r²SCAN run on sodalite-type tetracalcium trialuminate, substitutional Ag impurity at the Ca site (AgCa), 1 in 8 finished: M_tot per cell = 0.999 μB, largest local magnetic moment (spin contribution) = 0.387 μB
r²SCAN run on Ti8Co3Ag [P4/mmm], Cu substituting for Ag, 1 in 4 (remark: doubtful) finished: M_tot per cell = 6.52 μB
BLYP run on alpha-silicon nitride [P31c], substitutional Li impurity at the Si site (LiSi) (site 1 of 2), 1 in 24 finished: M_tot per cell = 3 μB, largest local magnetic moment (spin contribution) = 0.581 μB
r2SCAN+SOC run on yttrium scandate [Imma], substitutional Ba impurity at the Y site (BaY), 25% Ba finished: M_tot per cell = 0.991 μB, largest local magnetic moment (spin contribution) = 0.550 μB, max. abs. orbital moment on a single atom = 0.001 μB
GGA-PBEsol run on MgZn4O5 [R3m], substitutional N impurity at the O site (NO) (site 4 of 5), 20% N (remark: doubtful) finished: M_tot per cell = 0.097 μB, largest local magnetic moment (spin contribution) = 0.048 μB
GGA-PBEsol run on monoclinic yttrium niobate, substitutional Ba impurity at the Nb site (BaNb), 1 in 4 (remark: doubtful) finished: M_tot per cell = 3 μB
LAK run on kyanite (Al2SiO5) [P-1], substitutional W impurity at the Al site (WAl) (site 1 of 4), 1 in 8 finished: M_tot per cell = 3 μB, largest local magnetic moment (spin contribution) = 2.319 μB
rVV10 run on molybdenum ditelluride [P-6m2], substitutional As impurity at the Te site (AsTe) (site 2 of 3), 2.38% As (remark: doubtful: the moment doesn't fit the electron count, so bands are partly filled on this k-mesh) finished: M_tot per cell = 0.775 μB, largest local magnetic moment (spin contribution) = 0.098 μB
HSE12 run on Cs5AuAs2 [R-3m], substitutional Ni impurity at the Au site (NiAu), 1 in 4 finished: M_tot per cell = 1 μB, largest local magnetic moment (spin contribution) = 0.966 μB
LDA+U run on β-vanadium pentoxide, substitutional Al impurity at the vanadium site (Al_V) (4-fold site), 1 in 8 (remark: doubtful: the moment doesn't fit the electron count, so bands are partly filled on this k-mesh) finished: M_tot per cell = 0.800 μB, largest local magnetic moment (spin contribution) = 0.632 μB
optB88-vdW+U run on chromium oxide trifluoride [P4_1], substitutional Mn impurity at the Cr site (MnCr), 1 in 8 finished: M_tot per cell = 8.999 μB, largest local magnetic moment (spin contribution) = 2.623 μB
r2SCAN+rVV10 run on CoNiZnGe [F-43m], neutral Zn vacancy (VZn), 32-atom cell (remark: doubtful) finished: M_tot per cell = 10.43 μB
r²SCAN run on Ho2CN2O2 [P-3m1], substitutional Lu impurity at the Ho site (LuHo), 1 in 8 finished: M_tot per cell = 28 μB, largest local magnetic moment (spin contribution) = 3.930 μB
DFT-LDA run on KH2PO4 [Fdd2], Ge substituting for P, 1 in 4 finished: M_tot per cell = 1 μB, largest local magnetic moment (spin contribution) = 0.267 μB
DFT-LDA run on AuRhO2 [P6_3/mmc], neutral Au antisite on the Rh site (AuRh), 32-atom cell (remark: doubtful) finished: M_tot per cell = 0.498 μB, largest local magnetic moment (spin contribution) = 0.166 μB
GGA-PBEsol run on anatase (titanium dioxide), substitutional Ru impurity at the Ti site (RuTi), 1 in 10 finished: M_tot per cell = 2 μB, largest local magnetic moment (spin contribution) = 1.048 μB
PBEsol+SOC run on monazite lanthanum phosphate, neutral La vacancy (VLa), 24-atom cell finished: M_tot per cell = 2.994 μB, largest local magnetic moment (spin contribution) = 0.389 μB, max. abs. orbital moment on a single atom = 0.004 μB
r²SCAN run on Ag3CuCo2Sn2 [R-3m], neutral Sn vacancy (VSn), 32-atom cell (remark: doubtful) finished: M_tot per cell = 13.24 μB
r²SCAN run on sodium hydrogen selenide [Ama2], neutral Na vacancy (VNa), 24-atom cell finished: M_tot per cell = 1 μB, largest local magnetic moment (spin contribution) = 0.040 μB
DFT-LDA run on In7NP6 [Imm2], neutral In vacancy (VIn) (site 4 of 4), 28-atom cell finished: M_tot per cell = 0.948 μB, largest local magnetic moment (spin contribution) = 0.296 μB
TASK run on lithium hexafluorovanadate(III) [C2/c], neutral vanadium antisite on the Li site (site 5 of 5), 60-atom cell finished: M_tot per cell = 16 μB, largest local magnetic moment (spin contribution) = 2.640 μB
r2SCAN+rVV10 run on L12 Pd3Sn [Pm-3m], substitutional Au impurity at the Sn site (AuSn), 12.5% Au (remark: doubtful) finished: M_tot per cell = 0.481 μB, largest local magnetic moment (spin contribution) = 0.023 μB
GGA-PBEsol run on K2MnSe2 [Ibam], neutral interstitial H atom (H_i), 30-atom cell (remark: not the ground state) finished: M_tot per cell = 29 μB
PBEsol+U run on Cu2ZnSnSe4 [I-42m], Mo substituting for Sn, 1 in 5 finished: M_tot per cell = 1.928 μB, largest local magnetic moment (spin contribution) = 1.445 μB